DFT results

Mg3Pt3SnGe2 in I-4m2; r2SCAN; volume 19.1 Å³/atom
cubic perovskite RbHgF3; r2SCAN; electronic permittivity 2.76; lowest optical vibration at Γ 25 cm⁻¹; highest vibration at Γ, with the longitudinal shift 447 cm⁻¹
YRu2Si2 in I4/mmm; PBEsol; net moment 0.00 μB/atom
TiRhAs in Pnma; r2SCAN; plasmonic quality −ε1/ε2 at 800 nm 0.00; reflectance at 800 nm 58 %; transmittance of daylight through a film 10 nm thick 19 %